Computed values

Within HSE06 on r2SCAN geometries, a Ga atom (bonded to 4 O; 2.41 Å from the defect) at interstitial H (charge -1; as a hydroxyl; nearest metals Ga at 2.3 Å, In at 2.4 Å, Ga at 2.4 Å, Ga at 2.6 Å and In at 3.0 Å) in amorphous InGaZnO4 (remark: such values missed their lab check; a learned potential made the glass; metals trap two of the electrons, and in HSE06 such forms are almost never as stable as charge +1; includes a lasting rearrangement of the glass) is found to have a ⁷¹Ga quadrupolar coupling constant C_Q of 19.3 MHz.